Bi<sub>2</sub>CuO<sub>6</sub>Rh (P2<sub>1</sub>/c) by r2SCAN+U → energy of formation -1.10 eV/atom
Cs2RbCrO4 (C2) by r2SCAN+U → energy of formation -1.94 eV/atom